Crystal; Case; Functional; Remark; Result
bare monoclinic-phase HfO2 (-111) substrate; "C atom (in C4H9O; bonded to O and 3 C) of reacted tBuOH (split into C4H9O (on Hf) and H (on O)), coverage 0.76 × 10¹⁴ cm⁻²"; r2SCAN ΔSCF on r2SCAN+rVV10 geometries; "not checked against measurements; other products may be lower"; "core-level C 1s binding-energy shift (relative to C bonded to O and 3 C in gaseous tBuOH) -0.72 eV; initial-state part of the C 1s shift (relative to C bonded to O and 3 C in gaseous tBuOH) 0.59 eV; final-state (screening) part of the C 1s shift (relative to C bonded to O and 3 C in gaseous tBuOH) -1.31 eV"
low-cristobalite SiO2(101) carrying 4.9 single (Q³) SiOH groups per 100 Å²; "reaction O-SiCl3* + OH → O-SiCl2(OH)* + Cl (ligand's substitution by a radical; following O-H* + SiCl4 → O-SiCl3* + HCl; the grafted Si is bonded to one O of the surface), 1.63 nm² supercell"; r2SCAN+rVV10; -; "Si-O distance at the transition state (a bond that the reaction forms) 2.48 Å; Si-Cl distance at the transition state (a bond that the reaction breaks) 2.06 Å"